crystal	system	method	r(Ge-O) at the TS, bond formed [Å]	r(O-H) at the TS, bond formed [Å]	r(Br-H) at the TS, bond formed [Å]	O-H interatomic distance at the saddle point, shorter of two bonds the reaction breaks [Å]	O-H interatomic distance at the saddle point, longer of two bonds the reaction breaks [Å]	interatomic Ge-Br distance in the activated complex (bond cleaved by the reaction) [Å]
Ge(111) terminated with one Br per outermost Ge atom	etch step (*Ge)3GeBr + H2O(g) + H2O(g) → (*Ge)3Ge(OH) + HBr(g) + H2O(g) (H2O replacing Br, with a second H2O as the proton's relay), lateral cell area of 1.25 nm²	r²SCAN+rVV10	1.85	1.06	1.95	1.05	1.46	3.12